CoNiAl<sub>2</sub> [P4/mmm] was studied in DFT (LDA) (remark: doubtful), where its volume equals 11.2 Å³/atom.
The (10-10) surface of CdAl [R-3m] (5.1-Å-thick slab) was studied in PBEsol+D3(BJ), where its work function equals 4.02 eV.